When the AlH(C2H5)2 + SiH4 → AlH2(C2H5) + SiH3CH2CH3 ligand-exchange transition state in the gas phase (singlet reaction channel) is calculated with ωB97X-D3(BJ), the d(Si–C) of the forming bond is 2.25 Å and the forming-bond Si-C Mayer BO is 0.52.
We ran B3LYP-D4/C-PCM on the intermediate in the aqueous oxidation of the Si-C bond of Si(OH)2F-CH2SiH3 (a cluster model of SiC or SiCO) by H2O2 with F⁻ (3 further explicit waters, etchant at 1 mol/L, its parts already together, multistep oxidation; at this point: adduct) and found that its Si–C(leaving group) distance is 1.872 Å.
When the Sn(CH3)4 + Si2H6 → SnH(CH3)3 + CH3SiH2SiH3 ligand-exchange transition state in the gas phase (singlet reaction channel) is calculated with ωB97X-D3(BJ), the d(Si–C) of the forming bond is 2.17 Å and the forming-bond Si-C Mayer BO is 0.63.
When the first transition state in the aqueous cleavage of the Si-C bond of Si(OH)2F-CH2SiH3 (a cluster model of SiC or SiCO) by HF with H3O⁺ (3 further explicit waters, etchant at 1 mol/L, its parts already together, associative path; at this point: Si-F forms and H transfer) is calculated with B3LYP-D4/C-PCM, the Si–C(leaving group) distance is 1.844 Å, the imaginary-mode frequency ν_i (magnitude) is 233 cm^-1, the incipient Si–F bond length is 2.216 Å and the angle of the bond being formed to the leaving-group bond is 83 deg.